DFT results

triclinic Cr2 O5 V1 (P1̄); r2SCAN+U; density 5.00 g/cm³; energy above competing phases 27 meV/atom
NaZnBi (F-43m); vdW-DF-cx; formation energy -0.17 eV per atom